{"formula": "gamma′-trinickel aluminide", "sg": "Pm-3m", "xc": "MACE-MPA-0 (a learned potential that was trained on PBE), at its own relaxed structure and not DFT's", "volume [Å³ per atom]": 11.3}